Computed values

[PBEsol] SrTiF6 (R-3m): VRH shear modulus G = 15.55 GPa, VRH-averaged elastic modulus E = 43.09 GPa, elastic tensor component C11 = 85.86 GPa, elastic tensor component C12 = 64.63 GPa, elastic tensor component C13 = 36.26 GPa
[MACE-MPA-0 (machine-learned potential)] TiW5Si4 (P4/mmm): VRH shear modulus G = 81.13 GPa, VRH-averaged elastic modulus E = 220.6 GPa, elastic tensor component C11 = 388.0 GPa, elastic tensor component C12 = 176.1 GPa, elastic tensor component C13 = 199.4 GPa, elastic tensor component C33 = 442.5 GPa
[PET-OMat-S (machine-learned potential)] TaCoPtZn (I-4m2, tetragonal): VRH shear modulus G = 58.84 GPa, VRH-averaged elastic modulus E = 161.1 GPa, elastic tensor component C11 = 225.8 GPa, elastic tensor component C12 = 201.2 GPa, elastic tensor component C13 = 170.2 GPa, elastic tensor component C33 = 320.0 GPa
[PET-OMat-S (machine-learned potential)] NaHg2GaS4 (I-42m): VRH shear modulus G = 12.82 GPa, VRH-averaged elastic modulus E = 35.03 GPa, elastic tensor component C11 = 61.65 GPa, elastic tensor component C12 = 38.37 GPa, elastic tensor component C13 = 39.53 GPa, elastic tensor component C33 = 44.16 GPa
[PBEsol] CsNaMgO2 (C2/c, monoclinic): VRH shear modulus G = 21.39 GPa, VRH-averaged elastic modulus E = 56.48 GPa, highest Γ-point phonon frequency of the simulation cell = 536.8 1/cm, VRH Poisson's ratio = 0.320, isotropic aggregate V_P = 4.369 km s⁻¹, transverse elastic wave velocity in the polycrystal = 2.247 km s⁻¹
[rVV10] AuAlSe2 (Pccm, orthorhombic): VRH shear modulus G = 13.68 GPa, VRH-averaged elastic modulus E = 34.72 GPa, highest Γ-point phonon frequency of the simulation cell = 408.7 1/cm, VRH Poisson's ratio = 0.269
[MACE-MPA-0 (machine-learned potential)] HfTi2Mo (Immm, orthorhombic): VRH shear modulus G = 51.04 GPa, VRH-averaged elastic modulus E = 135.6 GPa, VRH Poisson's ratio = 0.328, isotropic aggregate V_P = 4.826 km s⁻¹, transverse elastic wave velocity in the polycrystal = 2.442 km s⁻¹, Debye temperature Θ_D from the average sound velocity = 311.2 K
[PET-OMat-S (machine-learned potential)] Hg3In3As2PSe3 (Cm): VRH shear modulus G = 20.28 GPa, VRH-averaged elastic modulus E = 52.84 GPa, highest Γ-point phonon frequency of the simulation cell = 292.6 1/cm, HgInAsSe–HgInPSe mixing energy (R3m endmembers as reference) = 0.296 meV atom⁻¹, VRH Poisson's ratio = 0.303, isotropic aggregate V_P = 3.356 km s⁻¹
[PBEsol] CdHgZnSe3 (Pmm2, orthorhombic): VRH shear modulus G = 18.18 GPa, VRH-averaged elastic modulus E = 49.17 GPa, VRH Poisson's ratio = 0.352, isotropic aggregate V_P = 3.506 km s⁻¹, transverse elastic wave velocity in the polycrystal = 1.674 km s⁻¹, Debye temperature Θ_D from the average sound velocity = 188.6 K
[PBEsol] BeHg3Te4 (I-42m, tetragonal): VRH shear modulus G = 18.18 GPa, VRH-averaged elastic modulus E = 48.16 GPa, elastic tensor component C11 = 61.16 GPa, elastic tensor component C12 = 38.33 GPa, elastic tensor component C13 = 38.36 GPa, elastic tensor component C33 = 60.10 GPa
[PET-MAD-S 1.6 (machine-learned potential)] CaLaTi4Ir6 (I4/mmm, tetragonal): VRH shear modulus G = 59.67 GPa, VRH-averaged elastic modulus E = 158.3 GPa, highest Γ-point phonon frequency of the simulation cell = 311.3 1/cm, CaTi2Ir3–LaTi2Ir3 mixing energy (P4/mmm endmembers as reference) = -12.10 meV atom⁻¹, VRH Poisson's ratio = 0.327, isotropic aggregate V_P = 4.332 km s⁻¹
[PBEsol] AgBiSe (Pnma, orthorhombic): VRH shear modulus G = 4.55 GPa, VRH-averaged elastic modulus E = 13.06 GPa, VRH Poisson's ratio = 0.436, isotropic aggregate V_P = 2.327 km s⁻¹, transverse elastic wave velocity in the polycrystal = 0.784 km s⁻¹, Debye temperature Θ_D from the average sound velocity = 85.81 K